{"compound": "WMoS3Te", "system": "sheet, +1.6% biaxial strain in its plane", "method": "PBEsol", "mean electron mass [m_e]": 0.43}
{"compound": "orthorhombic C4H6O2", "space_group": "Fdd2", "method": "rVV10", "mean electron mass [m_e]": 1.66}
{"compound": "orthorhombic Sr2Al2Se5", "space_group": "Ima2", "method": "r²SCAN", "mean electron mass [m_e]": 0.29}
{"compound": "triclinic Na4Li4HfTiO8", "space_group": "P-1", "method": "r²SCAN", "remark": "doubtful", "mean electron mass [m_e]": 2.28}
{"compound": "21R-SiC", "system": "+2.25% [1-100]/[0001] shear strain", "method": "GFN1-xTB (tight binding)", "remark": "doubtful", "mean electron mass [m_e]": 0.60, "expt.": "unstrained SiC (alpha, wurtzite, P63mc): electron mass 0.6 m_e (300 K)"}
{"compound": "orthorhombic C4H16Cl6N2Pt", "space_group": "Immm", "system": "uniaxial strain ε = -0.8% along [100]", "method": "r2SCAN+D3(BJ)", "remark": "doubtful", "mean electron mass [m_e]": 1.67}
{"compound": "rhombohedral InAlO3", "space_group": "R3c", "method": "HSE06", "mean electron mass [m_e]": 0.31}
{"compound": "monoclinic Li3NbO4", "space_group": "P2/c", "method": "mBJ", "mean electron mass [m_e]": 2.30}
{"compound": "monoclinic In2Si2O7", "space_group": "C2/m", "method": "PBEsol", "mean electron mass [m_e]": 0.35}
{"compound": "tetragonal K2TeBr6", "space_group": "I4/m", "method": "LDA", "mean electron mass [m_e]": 0.62}
{"compound": "orthorhombic C2N2Te3", "space_group": "Pnma", "system": "at 0.5 gigapascals", "method": "r2SCAN+rVV10", "mean electron mass [m_e]": 0.60}
{"compound": "tetragonal K5AgO2Se", "space_group": "P4/mmm", "system": "lattice fixed to that of K5AgO2Po", "method": "HSE06", "mean electron mass [m_e]": 0.53}
{"compound": "C8H9NSe", "space_group": "P-1", "method": "HSEsol", "mean electron mass [m_e]": 1.41}
{"compound": "orthorhombic Cu2ZnSiS4", "space_group": "Ama2", "method": "r²SCAN", "mean electron mass [m_e]": 0.24}
{"compound": "K2CdSnCl6", "space_group": "R3", "method": "HSE06", "mean electron mass [m_e]": 0.45}
{"compound": "La2OSeF2", "space_group": "R-3m", "system": "at 16 GPa", "method": "PBEsol", "mean electron mass [m_e]": 1.30}
{"compound": "tetragonal Pb4SSe2Te", "space_group": "I-42m", "method": "r²SCAN", "mean electron mass [m_e]": 0.46}
{"compound": "beta-KrF2", "system": "at 2 gigapascals", "method": "HSE06+D3", "mean electron mass [m_e]": 1.05}
{"compound": "trigonal NaCaSbCl6", "space_group": "P312", "method": "MS2", "mean electron mass [m_e]": 1.29}
{"compound": "rosiaite (PbSb2O6)", "method": "r²SCAN", "mean electron mass [m_e]": 0.41}
{"compound": "monoclinic WSSe", "space_group": "Pm", "system": "under uniaxial strain of +2.25% in the [001] direction, other dimensions fixed", "method": "rev-vdW-DF2", "remark": "doubtful", "mean electron mass [m_e]": 0.52}
{"compound": "rhombohedral NaScSn2O6", "space_group": "R3", "method": "TASK", "mean electron mass [m_e]": 0.45}
{"compound": "monoclinic Mn2V2O7", "space_group": "C2/c", "method": "r²SCAN", "remark": "doubtful", "mean electron mass [m_e]": 2.18}
{"compound": "SrHfS3", "space_group": "Cmcm", "method": "r²SCAN", "mean electron mass [m_e]": 0.34}